Computed values

Compound & Symmetry & Case & Functional & Remark & ZPL position for hole capture by a center of charge -2 [eV] & Relaxation energy E_rel (hole capture, initial charge -2) [eV] & PL peak position for radiative hole capture by the -2 charge state [eV] & Luminescence band width at 300 K for capture of a hole by the defect with charge -2 [eV] \\
\hline
holmium aluminium borate & R32 & boron antisite on the aluminum site (BAl) & r²SCAN with HSE06 band edges & further charges may be stable & 5.56 & 2.42 & 3.14 & 1.15 \\